Computed values

AM05 predicts that Ba2InTe4 (P21/m, no. 11) (remark: doubtful: it includes the strain energy of another functional's geometry) has an E_form of -1.10 eV/atom.
HSE06 hybrid DFT gives the (100) face of ScNi2Al2 (P4/nmm, no. 129) (3.8-Å-thick slab) (remark: doubtful: it includes the strain energy of another functional's geometry) an E_surf of 1.56 J/m2.
GGA-PBEsol predicts that Au6AgIn3 (P21/m, no. 11) has a cell volume per atom of 19.5 A^3/atom.
MVS gives the (100) face of Ta4Co5 (I4/mmm, no. 139) (16.0-Å-thick slab) a near-Fermi-level density of states (DOS, window half-width ≈ 0.2 eV) of 0.822 states/eV per atom.
PBEsol+DMFT gives BaFe2Ga5 (C2/m) a largest paramagnetic-state d-shell local moment at long times of 0.880 μ_B, a max. instantaneous d moment of 1.905 μ_B and a ratio of the quasiparticle effective mass to the band mass of 1.837.
r2SCAN+SOC predicts that a Zr dopant on a Ta site (site 1 of 2) in 6R-TaSe2 (1 in every 8 substituted) (remark: doubtful: it includes the strain energy of another functional's geometry) has a ΔE_sub of -1.69 eV.
SCAN predicts that Ca4Ru4B3C (I4mm, no. 107) (remark: doubtful: it includes the strain energy of another functional's geometry) has an E_form of -0.27 eV/atom.
BEEF-vdW gives Y2RuNi3Si4 (P-4m2) a near-Fermi-level density of states (DOS, window half-width ≈ 0.4 eV) of 0.410 states/eV per atom.
r2SCAN meta-GGA gives LaY3Te4O4 (C2, no. 5) a mass density of 6.295 g/cm3, an average distance from each atom to its closest neighbor of 2.473 Å, an a of 6.192 Å, a lattice constant b of 13.52 Å, a unit-cell parameter c of 6.177 Å and a conventional unit-cell parameter β of 90.39 deg.
In experiments on undoped MgTiO3 (geikielite, R-3), the band gap is 3.7 eV. DD-RSH-CAM gives H substituting for O in LiNbO3-type MgTiO3 (R3c) (1 in 24) (remark: doubtful) a calculated widest DOS gap near the Fermi level EF of 3.879 eV.
PBEsol+D3(BJ) gives ordered MgGe0.5Si0.5N2 (Pmn21, no. 31) (remark: doubtful) a directionally averaged hole effective mass (harmonic mean) of 1.302 m₀.
TM gives a (001) film of YbPdZn (about 8 Å thick, with Ce for the outermost Yb) (remark: 4f moments left out) a total magnetic moment per atom of 0.20 μ_B/atom.
GGA-PBEsol gives BaCa2Mg (P4mm, no. 99) an E_form of -0.03 eV/atom.
GGA-PBEsol gives MoW2FeS4 (P-1, no. 2) a near-Fermi-level density of states (DOS, window half-width ≈ 0.4 eV) of 0.492 states/eV per atom, a near-EF spin polarization of -17.84 %, a largest on-site spin moment of 2.776 μ_B and a mixing energy relative to Mo3FeS4 and W3FeS4 in the P-1 structure of -6.73 meV/atom.
r2SCAN meta-GGA predicts that the (100) face of LaPtGe3 (I4mm, no. 107) (6.7-Å-thick slab) has a near-Fermi-level density of states (DOS, window half-width ≈ 0.2 eV) of 0.501 states/eV per atom.
GGA-PBEsol gives a neutral Ni vacancy in NiCuAl3 (P3m1) (30-atom cell, from the pure elements) an energy of formation of 2.16 eV.
HSE06 hybrid DFT predicts that ordered Mg0.2Zn0.4Hg0.4S0.6Se0.4 (C2, no. 5) has a mass density of 5.594 g/cm3, an average distance from each atom to its closest neighbor of 2.456 Å, an a of 5.781 Å, a lattice constant b of 28.91 Å, a unit-cell parameter c of 5.759 Å and a conventional unit-cell parameter β of 90.24 deg.
HISS+SOC predicts that the (100) face of ordered InP0.2As0.4Sb0.4 (Imm2, no. 44) (4.4-Å-thick slab) has a calculated band gap Eg of 2.19 eV.
MACE-MPA-0+D3(BJ) (machine-learned potential) gives the (100) face of ordered InP0.5As0.5 (Pmn21, no. 31) (6.3-Å-thick slab) an E_surf of 0.72 J/m2.
r2SCAN meta-GGA predicts that a neutral Zn monovacancy in Cs2K2ZnSb2 (R-3m, no. 166) (28-site supercell) has a calculated widest DOS gap near the Fermi level EF of 0.867 eV and a calculated HOMO-LUMO gap of 0.867 eV.
GGA-PBEsol predicts that the (001) face of ScNbGe (P4/nmm, no. 129) (7.4-Å-thick slab) has a WF of 2.60 eV.
HISS gives TaW2Al (Immm, no. 71) (remark: doubtful: it relaxed to a cell whose proportions differ from the given one's by over 8%) a cell volume per atom of 16.3 A^3/atom.
r2SCAN+rVV10 predicts that a Pb dopant on an Al site in LiZn2AlO4 (I-42m, no. 121) (1 in every 5 substituted) has a total magnetic moment per cell of 1 μ_B and a largest on-site spin moment of 0.167 μ_B.
GGA-PBEsol predicts that Ta3WMo (C2/m, no. 12) has a cell volume per atom of 16.7 A^3/atom.